Simulation summary

Q: What does B3LYP-D4/C-PCM give for the first transition state in the aqueous cleavage of the Si-N bond of Si(OH)2-NH in the ring Si(OH)2NH(SiH2NH)2 (a cluster model of silicon nitride) by water (helped by H3PO4) (3 further explicit waters, etchant at 1 mol/L, associative path; at this point: Si-O forms)?
A: The distance between the central Si and the leaving N is 1.705 Å, the modulus of the imaginary frequency ωi is 60 cm-1, the silicon–oxygen separation along the forming bond is 2.717 Å and the angle between the forming bond and the leaving-group bond is 80 deg.

Task: estimate the B3LYP-D4/C-PCM result for the third transition state in the aqueous cleavage of the Si-N bond of Si(OH)3-NHSiH3 (a cluster model of silicon nitride) by NH2OH (by its O) (3 further explicit waters, etchant at 1 mol/L, associative path; at this point: Si-N breaks).
Answer: distance between the central Si and the leaving N 2.480 Å and modulus of the imaginary frequency ωi 154 cm-1

Task: estimate the B3LYP-D4/C-PCM result for the second intermediate in the aqueous cleavage of the Si-N bond of Si(NH2)2-NH in the ring Si(NH2)2NH(SiH2NH)2 (a cluster model of silicon nitride) by HF (3 further explicit waters, etchant at 1 mol/L, associative path; at this point: adduct).
Answer: distance between the central Si and the leaving N 1.741 Å, Si–F bond distance (new bond) 1.714 Å and ∠(new ligand–central atom–leaving group) 92 deg

Q: What does B3LYP-D4/C-PCM give for the third transition state in the aqueous cleavage of the Si-N bond of Si(OH)2-NH in the ring Si(OH)2NH(SiH2NH)3 (a cluster model of silicon nitride) by water (3 further explicit waters, in pure water, associative path; at this point: Si-N breaks)?
A: The distance between the central Si and the leaving N is 2.376 Å and the modulus of the imaginary frequency ωi is 164 cm-1.

Q: What does B3LYP-D4/C-PCM give for the first TS in the aqueous-phase, HF-promoted hydrolysis of the Si-N bond of silicon nitride modeled as the cluster Si(NH2)2F-NHSiH3 (3 further explicit waters, etchant at 1 mol/L, associative path; at this point: Si-O forms)?
A: The distance between the central Si and the leaving N is 1.693 Å, the modulus of the imaginary frequency ωi is 92 cm-1, the silicon–oxygen separation along the forming bond is 2.450 Å and the angle between the forming bond and the leaving-group bond is 82 deg.

Q: What does ωB97X-D3(BJ) give for the gas-phase reaction Hf(N(CH3)2)4 + cyclo[NHSiH2NHSiH2] → Hf(NHSiH2NHSiH2N(CH3)2)(N(CH3)2)3 (second reactant: a molecular model of a silazane ring of two Si; surface modeled: silicon nitride) (remark: a structure keeps a stray imaginary mode)?
A: The r(Si-N) for the reacting bond of reactant 2 is 1.73 Å, the Mayer bond index for the Si-N bond that reacts in the second reactant is 1.05 and the Hirshfeld partial charge on Si at the reaction site of the second reactant is 0.42 e.

Task: estimate the B3LYP-D4/C-PCM result for the sixth intermediate in the aqueous cleavage of the Si-N bond of Si(NH2)2(OH)-NHSiH3 (a cluster model of silicon nitride) by water (helped by acetic acid) (3 further explicit waters, etchant at 1 mol/L, associative path; at this point: adduct).
Answer: distance between the central Si and the leaving N 1.996 Å

Q: What does B3LYP-D4/C-PCM give for the intermediate in the aqueous cleavage of the Si-N bond of Si(OH)3-N(CH3)2 (a cluster model of SiCN) by HF2⁻ (3 further explicit waters, etchant at 1 mol/L, associative path; at this point: adduct)?
A: The distance between the central Si and the leaving N is 1.971 Å, the Si–F bond distance (new bond) is 1.723 Å and the ∠(new ligand–central atom–leaving group) is 180 deg.

Task: estimate the ωB97X-D3(BJ) result for the gas-phase ligand exchange SiHCl3 + Al(N(CH3)2)3 → SiCl3N(CH3)2 + AlH(N(CH3)2)2.
Answer: r(Si–N) for the bond formed in the first product 1.68 Å, Mayer bond index for the Si-N bond formed in the first product 1.27, Hirshfeld stockholder charge on the first product's silicon atom 0.38 e, interatomic distance R(Al-H) of the newly created bond in the second product 1.58 Å, Al-H Mayer BO (bond formed, product 2) 0.98 and q_Hirshfeld(Al) in product 2 0.53 e

Task: estimate the B3LYP-D4/C-PCM result for the intermediate in the aqueous cleavage of the Si-N bond of Si(OH)3-NH2 (a cluster model of silicon nitride) by H2PO4⁻ (3 further explicit waters, etchant at 1 mol/L, associative path; at this point: adduct).
Answer: distance between the central Si and the leaving N 1.977 Å

Q: What does B3LYP-D4/C-PCM give for the third intermediate in the aqueous cleavage of the Si-N bond of Si(SiH3)(NH2)2-NHSiH3 (a cluster model of silicon-rich nitride) by acid hydrolysis with H3O⁺ (3 further explicit waters, etchant at 1 mol/L, associative path; at this point: adduct)?
A: The distance between the central Si and the leaving N is 2.042 Å, the Si–O bond distance (new bond) is 1.655 Å and the ∠(new ligand–central atom–leaving group) is 85 deg.

Task: estimate the ωB97X-D3(BJ) result for the transition state for the gas-phase ligand-exchange reaction SiH3N(CH3)2 + SiH2I2 → SiH3I + SiH2IN(CH3)2 (singlet PES).
Answer: interatomic distance R(Si-N) of the incipient bond 1.85 Å and forming-bond Si-N Mayer BO 0.80

Q: What does B3LYP-D4/C-PCM give for the first transition state in the aqueous cleavage of the Si-N bond of Si(NH2)3-N(CH3)SiH3 (a cluster model of SiCN) by acid hydrolysis with H3O⁺ (3 further explicit waters, etchant at 1 mol/L, associative path; at this point: Si-O forms)?
A: The distance between the central Si and the leaving N is 1.716 Å, the modulus of the imaginary frequency ωi is 89 cm-1, the silicon–oxygen separation along the forming bond is 2.385 Å and the angle between the forming bond and the leaving-group bond is 87 deg.

Q: What does PBE0-D3(BJ) give for gaseous Si(NEtMe)4?
A: The Si-N bond length (central atom to ligand) is 1.722 Å, the q_IAO of the central Si is 1.47 e and the net atomic charge of the central silicon atom by Bader partitioning is 3.15 e.

Q: What does B3LYP-D4/C-PCM give for the third intermediate in the aqueous cleavage of the Si-N bond of Si(CH3)(NH2)2-NHSiH3 (a cluster model of SiCN) by HF with H3O⁺ (3 further explicit waters, etchant at 1 mol/L, its parts already together, associative path; at this point: adduct)?
A: The distance between the central Si and the leaving N is 2.004 Å, the Si–F bond distance (new bond) is 1.654 Å and the ∠(new ligand–central atom–leaving group) is 86 deg.

Q: What does B3LYP-D4/C-PCM give for the second transition state in the aqueous cleavage of the Si-N bond of Si(OH)3-NH2 (a cluster model of silicon nitride) by water (helped by NH4⁺) (3 further explicit waters, etchant at 1 mol/L, associative path; at this point: 2 H transfers)?
A: The distance between the central Si and the leaving N is 1.939 Å and the modulus of the imaginary frequency ωi is 1017 cm-1.